C54 TiSi2 [Fddd], Ga migration by the vacancy mechanism, path: the lowest for long-range travel along one line, on Ti's site, paired with a vacancy of Ti by RPBE (remark: not checked against measurements) -> migration barrier 3.48 eV, migration volume (positive if pressure raises the barrier) 12.1 Å³, slope of the migration barrier with tensile biaxial strain in the (001) plane -139 meV/%, slope of the migration barrier with tensile strain under uniaxial stress along [100] -11 meV/%